First-principles data

- Si (Fd-3m) substitutionally doped with 1.5×10²¹ cm⁻³ Be (3.12 at.%), regularly spaced neutral dopants, constrained to the pristine r2SCAN cell, no SO coupling: LAK on r2SCAN geometries (remark: not checked against measurements) penetration of the Fermi level into the valence band of the impurity-free host with as many holes in a uniform negative background 0.589 eV